DFT results

When an O atom (bonded to 3 In and 1 Zn; 3.53 Å from the defect) at an O vacancy (charge 0; the missing O was bonded to 1 Ga and 2 Zn; nearest metals Ga at 1.4 Å, Zn at 1.8 Å, Ga at 2.9 Å, Zn at 3.1 Å and Ga at 3.8 Å) in a-InGaZnO4 (low density, 5.53 g/cc) is calculated with LAK on r2SCAN geometries (remark: such values missed their lab check; a learned potential made the glass), the ¹⁷O quadrupolar coupling constant C_Q is -2.13 MHz.